Computed values

[transition-state theory on rev-vdW-DF2//r2SCAN+rVV10] amorphous HfO2 with 6.7 OH per nm², reaction O-H* + Hf(NEtMe)4 → O-Hf(NEtMe)3* + HNEtMe (Hf(NEtMe)4 = tetrakis(ethylmethylamido)hafnium), 1.19 nm² cell, gas at 10 Pa (remark: this method missed its lab check on sticking probabilities; an upper limit; crowded by its periodic images; includes a rearrangement of the surface; one patch of a glass that a learned potential made): log10 of the rate constant of the reaction from the adsorbed state in s⁻¹ (250 °C) = 12.5
[rev-vdW-DF2//r2SCAN+rVV10] clean W(110) surface, reaction MoO2(acac)2 → C10H13MoO6* + H* (by C-H scission; MoO2(acac)2 = bis(acetylacetonato)dioxomolybdenum) at a full inhibitor layer of acetic acid (bound by AcOH → C2H3O2* + ½ H2; 7.4 per nm²), 1.48 nm² cell (remark: not checked against measurements; from a constrained structure, not a true saddle; the inhibitors move aside, over an unknown barrier): transition-state energy (relative to the separated reactants) = 3.35 eV, activation barrier (from the adsorbed state) = 4.06 eV, shift of the transition-state energy by the inhibitor (inhibited less uninhibited surface, each at its best site) = 8.77 eV
[transition-state theory on optB88-vdW//r2SCAN+rVV10] clean Ru(0001) surface, HfCl4 adsorbed on a full inhibitor layer of CF3C2H4SH (bound by CF3C2H4SH → C3H4SF3* + ½ H2; 5.7 per nm²), less one molecule per cell,, 1.57 nm² cell, gas at 10 Pa (remark: not checked against measurements; the reference layer relaxed to a lower form; with estimated vibrations): log10 of the equilibrium fractional coverage by the intact molecule, ignoring reactions (250 °C) = -8.7
[optB88-vdW//r2SCAN+rVV10] bare Cu(110), reaction MoO2Cl2 → MoO2Cl* + Cl* at a full inhibitor layer of (dimethylamino)trimethylsilane (bound by SiMe3(NMe2) → SiC5H14N* + ½ H2; 1.9 per nm²), 1.08 nm² cell (remark: not checked against measurements; the top may be a constrained point on the way into the layer): transition-state energy (relative to the separated reactants) = 0.05 eV
[RPBE//r2SCAN+rVV10] clean Mo(110) surface, reaction CoCp(CO)2 → Co(C5H5)(CO)* + CO* (CoCp(CO)2 = dicarbonyl(cyclopentadienyl)cobalt), 1.12 nm² cell (remark: not checked against measurements): reaction energy (from the separated reactants to the adsorbed products, with the surface annealed) = -2.58 eV
[ωB97M-V//r2SCAN+rVV10] silicon (100)-(2×1) surface in which every dimer carries one NH2 group and one hydrogen atom (NH2 always on the same side of the row), reaction N-H* + Ru(tmm)(CO)3 → N-Ru(CO)3(tmm·H)* (Ru(tmm)(CO)3 = tricarbonyl(trimethylenemethane)ruthenium), 1.18 nm² cell (remark: r2SCAN+rVV10 missed its lab check on barriers; the saddle may be that of another motion): activation barrier (from the adsorbed state) = 1.30 eV, transition-state energy (relative to the separated reactants) = 0.76 eV
[rev-vdW-DF2//r2SCAN+rVV10] TiN (100), bare, Mo(CO)6 adsorbed on a full inhibitor layer of butylamine (bound by BuNH2 → C4H10N* + ½ H2; 5.6 per nm²), less one molecule per cell,, 1.78 nm² cell (remark: not checked against measurements; the adsorbed precursor has a lower state, perhaps behind a barrier): molecular adsorption energy (negative if bound) = -0.03 eV
[HSE06-D3(BJ)//r2SCAN+rVV10] AlN(0001), with NH2 on three in four of the top Al atoms and NH3 on the rest, carrying the product of N-H* + MoO2Br2 → N-MoO2Br* + HBr, reaction MoO2Br* + H2 → MoHO2* + HBr, 1.00 nm² cell (remark: not checked against measurements; the adsorbed by-product has given its proton to another atom; the polar slab has an unscreened field; the precursor's own reaction is doubtful): reaction energy (from the separated reactants to the adsorbed products) = 0.89 eV, desorption energy of the gaseous product = 0.56 eV
[transition-state theory on r2SCAN+rVV10] methylated amorphous SiO2 (a model of SiOCH), with 2.8 Si-CH3 and 1.4 OH per nm², reaction O-H* + NiCp2 → O-Ni(C5H5)* + CpH (NiCp2 = bis(cyclopentadienyl)nickel), 1.45 nm² cell, gas at 10 Pa (remark: not checked against measurements; one patch of a glass that a learned potential made; the slab may have a lower form): Arrhenius activation energy of desorption of the gaseous product (250 °C) = 0.56 eV, log10 of the prefactor of desorption of the gaseous product in s⁻¹ (250 °C) = 16.8, log10 of the rate constant of desorption of the gaseous product in s⁻¹ (250 °C) = 11.4
[optB88-vdW//r2SCAN+rVV10] clean Pt(111) surface, reaction MoCl5 → MoCl4* + Cl* at a full inhibitor layer of butanethiol (bound by BuSH → C4H9S* + ½ H2; 5.4 per nm²), less one molecule per cell,, 1.67 nm² cell (remark: not checked against measurements; from a constrained structure, not a true saddle; the inhibitors move aside, over an unknown barrier): transition-state energy (relative to the separated reactants) = -0.79 eV, activation barrier (from the adsorbed state) = 0.71 eV, shift of the transition-state energy by the inhibitor (inhibited less uninhibited surface, each at its best site) = 1.56 eV
[r2SCAN+rVV10] bare cubic TaN(100), distorted, reaction Ru(dmbd)(CO)3 → C9H9O3Ru* + H* (by C-H scission, with the H going to the surface's N; Ru(dmbd)(CO)3 = tricarbonyl(2,3-dimethylbutadiene)ruthenium), 1.54 nm² cell (remark: a structure isn't fully relaxed; the ideal slab's distortion is peculiar to this cell): length of the new H-N bond in the product = 1.03 Å
[transition-state theory on optB88-vdW//r2SCAN+rVV10] a-Al2O3 slab with 7.2 surface OH per nm², reaction Ru(acac)2(CO)2 → Ru(acac)2(CO)* + CO (Ru(acac)2(CO)2 = bis(acetylacetonato)dicarbonylruthenium), 2.22 nm² cell, gas at 10 Pa (remark: r2SCAN+rVV10 missed its lab check on sticking probabilities; a higher saddle may lie on the way; an unconfirmed saddle; an upper limit; one patch of a glass that a learned potential made; the slab has a lower form; with estimated vibrations): log10 of the net rate per site in s⁻¹, ignoring competing reactions (150 °C) = -10.1, log10 of the net rate per site in s⁻¹, ignoring competing reactions (250 °C) = -7.5, log10 of the net rate per site in s⁻¹, ignoring competing reactions (350 °C) = -6.8, log10 of the net rate per site in s⁻¹, ignoring competing reactions (450 °C) = -6.3